Computed values

Within r²SCAN with HSE06 band edges + a hydrogenic model with r²SCAN's band mass, In at the Zn position (InZn) in zincite (zinc(II) oxide) (under the most favourable growth conditions for the dopant, Δμ_In = -0.02 eV and Δμ_Zn = -0.21 eV relative to the elemental phases) (remark: not checked against measurements) is found to have an E_form at the VBM (q = 0) of 0.51 eV.
Pb at the Hf position (PbHf) in ordered Hf0.5Zr0.5O2 in No. 65 (under the most favourable growth conditions for the dopant, Δμ_Pb = -1.39 eV and Δμ_Hf = -9.21 eV relative to the elemental phases) was studied in r²SCAN with HSE06 band edges (remark: the host itself is unstable; the chemical potentials are unsure; not checked against measurements), where its E_form at the VBM (q = 0) equals 0.83 eV, its E_form at the VBM (q = -1) equals 3.84 eV, its E_form at the VBM (q = -2) equals 6.44 eV and its defect formation energy E^f for a mid-gap Fermi level equals 0.83 eV.
An interstitial Ta atom (Ta_i) in indium(III) antimonide-I (optimal growth conditions for doping, Ta at -0.11 eV on a chemical-potential scale where the pure element is 0) was studied in r²SCAN+rVV10 with HSE06 band edges (remark: an unsure finite-size correction; a lower state may be missing; not checked against measurements), where its E_form at the VBM (q = +3) equals 3.37 eV, its E_form at the VBM (q = +2) equals 3.04 eV and its defect formation energy E^f for a mid-gap Fermi level equals 3.40 eV.
P at the Al position (PAl) in sapphire (aluminum oxide) (under the most favourable growth conditions for the dopant, Δμ_P = 0 eV and Δμ_Al = -2.95 eV relative to the elemental phases) was studied in r²SCAN with HSE06 band edges (remark: an unsure finite-size correction; not checked against measurements), where its E_form at the VBM (q = -3) equals 24.79 eV and its E_form at the VBM (q = -4) equals 32.03 eV.
Cl at the N position (ClN) in ordered Sc0.125Al0.875N in No. 8 (ordered alloy structure, 2a position with 4 bonds to Al averaging 1.94 Å in the host, growth conditions minimizing the defect formation energy, μ − μ(element) = -2.82 eV for Cl and -3.05 eV for N) was studied in r²SCAN with HSE06 band edges (remark: not converged with the cell's size; the host itself is unstable; the chemical potentials are unsure; not checked against measurements), where its E_form at the VBM (q = -1) equals 11.33 eV and its E_form at the VBM (q = -2) equals 16.88 eV.
C at the Be position (CBe) in wurtzite beryllia in No. 186 (under the most favourable growth conditions for the dopant, Δμ_C = 0 eV and Δμ_Be = -3.79 eV relative to the elemental phases) was studied in r²SCAN with HSE06 band edges (remark: not checked against measurements), where its E_form at the VBM (q = +2) equals -3.44 eV, its E_form at the VBM (q = +1) equals 1.58 eV, its E_form at the VBM (q = 0) equals 6.58 eV, its E_form at the VBM (q = -1) equals 12.58 eV, its E_form at the VBM (q = -2) equals 18.54 eV and its defect formation energy E^f for a mid-gap Fermi level equals 6.12 eV.
Within r²SCAN with HSE06 band edges + a polaron self-interaction correction, K at the In position (KIn) in ZnInGaO4 (indium gallium zinc oxide) in No. 160 (under the most favourable growth conditions for the dopant, Δμ_K = -2.23 eV and Δμ_In = -2.98 eV relative to the elemental phases) (remark: not checked against measurements) is found to have an E_form at the VBM (q = -1) of 5.77 eV.
Pt at the Si position (PtSi) in 4H-silicon carbide (Wyckoff position 2b, coordinated by 4 C at an average distance of 1.89 Å, chemical potentials referenced to the elemental phases (Δμ_i = 0)) was studied in DFT-HSE06 (remark: a hybrid suits this metal reservoir poorly; not checked against measurements), where its E_form at the VBM (q = -2) equals 9.74 eV.
Within r²SCAN+rVV10 with HSE06 band edges, Mn at the W position (MnW) in 2H-tungsten disulphide (under the most favourable growth conditions for the dopant, Δμ_Mn = -2.13 eV and Δμ_W = -2.34 eV relative to the elemental phases) (remark: a lower state may be missing; the defect may not keep this charge in a larger cell; not checked against measurements) is found to have an E_form at the VBM (q = -3) of 6.13 eV.
Within r²SCAN with HSE06 band edges, Se at the N position (SeN) in β-silicon nitride in No. 176 (2c Wyckoff site, 3-fold coordinated by silicon at 1.73 Å on average, optimal growth conditions for incorporation, selenium and nitrogen chemical potentials of -0.77 and -2.23 eV relative to the pure elements) (remark: not converged with the cell's size; not checked against measurements) is found to have an E_form at the VBM (q = +2) of 1.12 eV, an E_form at the VBM (q = +1) of 1.65 eV, an E_form at the VBM (q = 0) of 5.54 eV, an E_form at the VBM (q = -1) of 9.24 eV and a defect formation energy E^f for a mid-gap Fermi level of 4.53 eV.
Within r²SCAN with HSE06 band edges, Si at the O position (SiO) in tetragonal BTO (substitutional 1b site bonded to 2 Ti, mean bond length at the site 2.05 Å, chemical-potential limit that minimises the formation energy, μ_Si − μ_Si(elemental) = -0.73 eV, μ_O − μ_O(elemental) = -5.08 eV) (remark: the perfect host is probably unstable at 0 K; not checked against measurements) is found to have an E_form at the VBM (q = +4) of -6.92 eV, an E_form at the VBM (q = +3) of -3.95 eV, an E_form at the VBM (q = +2) of -1.23 eV and an E_form at the VBM (q = -2) of 12.10 eV.
Sc at the Al position (ScAl) in wurtzite aluminum nitride in No. 186 (under the most favourable growth conditions for the dopant, Δμ_Sc = -1.31 eV and Δμ_Al = -0.21 eV relative to the elemental phases) was studied in r²SCAN with HSE06 band edges (remark: not checked against measurements), where its E_form at the VBM (q = 0) equals 1.25 eV, its E_form at the VBM (q = -1) equals 6.99 eV, its E_form at the VBM (q = -2) equals 13.35 eV and its defect formation energy E^f for a mid-gap Fermi level equals 1.25 eV.
An interstitial Al atom (Al_i) in cubic cerium dioxide (μ_Al = 0 eV referenced to elemental Al) was studied in r²SCAN with HSE06 band edges + a polaron self-interaction correction (remark: a lower state may be missing; not checked against measurements), where its E_form at the VBM (q = +2) equals -5.03 eV.
Within r²SCAN with HSE06 band edges + a hydrogenic model with r²SCAN's band mass, Bi at the Ge position (BiGe) in zincblende Ge0.5Si0.5 (under the most favourable growth conditions for the dopant, Δμ_Bi = 0 eV and Δμ_Ge = 0 eV relative to the elemental phases) (remark: not checked against measurements) is found to have an E_form at the VBM (q = 0) of 2.06 eV.
Within r²SCAN+rVV10 with HSE06 band edges, Ce at the B position (CeB) in hexagonal boron nitride (under the most favourable growth conditions for the dopant, Δμ_Ce = -1.67 eV and Δμ_B = -0.91 eV relative to the elemental phases) (remark: not converged with the cell's size; the defect may not keep this charge in a larger cell; an unsure finite-size correction; not checked against measurements) is found to have an E_form at the VBM (q = +2) of 2.97 eV.
Within r²SCAN with HSE06 band edges, Ge at the Cd position (GeCd) in hawleyite (cadmium sulphide) (under the most favourable growth conditions for the dopant, Δμ_Ge = 0 eV and Δμ_Cd = -0.99 eV relative to the elemental phases) (remark: not checked against measurements) is found to have an E_form at the VBM (q = +2) of -1.84 eV and an E_form at the VBM (q = 0) of 1.04 eV.
Within r²SCAN with HSE06 band edges, Al on Sc's site in cubic Sc2O3 in Ia-3 (on the 8a site with 6 O neighbours at a mean 2.12 Å, in the growth that favours it most, with chemical potentials relative to the elements of -6.63 eV for Al and -8.01 eV for Sc) (remark: not checked against measurements) is found to have an E_form at the VBM (q = +2) of 0.05 eV, an E_form at the VBM (q = 0) of 0.64 eV and a defect formation energy E^f for a mid-gap Fermi level of 0.64 eV.
Within r²SCAN+rVV10 with HSE06 band edges, Pt on Cd's site in zinc-blende CdTe in F-43m (with chemical potentials relative to the elements of 0 eV for Pt and 0 eV for Cd) (remark: not checked against measurements) is found to have an E_form at the VBM (q = +1) of 1.98 eV, an E_form at the VBM (q = 0) of 2.30 eV, an E_form at the VBM (q = -1) of 3.36 eV, an E_form at the VBM (q = -2) of 4.98 eV and a defect formation energy E^f for a mid-gap Fermi level of 2.30 eV.
Sr on Ge's site in alpha-GeTe in R3m (in the growth that favours it most, with chemical potentials relative to the elements of -3.96 eV for Sr and 0 eV for Ge) was studied in r²SCAN+rVV10 with HSE06 band edges (remark: not checked against measurements), where its E_form at the VBM (q = 0) equals 0.91 eV and its defect formation energy E^f for a mid-gap Fermi level equals 0.91 eV.
Within r²SCAN+rVV10 with HSE06 band edges + a hydrogenic model with r²SCAN's band mass, interstitial B in zinc-blende InAs in F-43m (in the growth that favours it most, with chemical potentials relative to the elements of -0.12 eV for B) (remark: a lower state may be missing; not checked against measurements) is found to have an E_form at the VBM (q = 0) of 3.65 eV.
Mo at the Al position (MoAl) in α-aluminium fluoride in No. 167 (Δμ_i = 0 for all elements, relative to the elemental phases) was studied in DFT-HSE06 (remark: a hybrid suits this metal reservoir poorly; not checked against measurements), where its E_form at the VBM (q = -1) equals 14.82 eV.
Nb at the Hf position (NbHf) in HfSiO4 (hafnium orthosilicate) in No. 141 (under the most favourable growth conditions for the dopant, Δμ_Nb = -1.35 eV and Δμ_Hf = -4.62 eV relative to the elemental phases) was studied in r²SCAN with HSE06 band edges (remark: not checked against measurements), where its E_form at the VBM (q = +1) equals -3.36 eV, its E_form at the VBM (q = 0) equals 0.62 eV, its E_form at the VBM (q = -1) equals 6.12 eV and its defect formation energy E^f for a mid-gap Fermi level equals 0.27 eV.
Si at the O position (SiO) in ZrO2 (zirconium dioxide) in No. 137 (Δμ_i = 0 for all elements, relative to the elemental phases) was studied in DFT-HSE06 (remark: not checked against measurements), where its E_form at the VBM (q = +4) equals -8.06 eV.
B at the Al position (BAl) in Al3N4Y in No. 8 (ordered alloy structure, 2a position with 4 bonds to N averaging 1.92 Å in the host, growth conditions minimizing the defect formation energy, μ − μ(element) = -0.43 eV for B and -0.94 eV for Al) was studied in r²SCAN with HSE06 band edges (remark: the host itself is unstable; the chemical potentials are unsure; an unsure finite-size correction; not checked against measurements), where its E_form at the VBM (q = +4) equals -0.82 eV.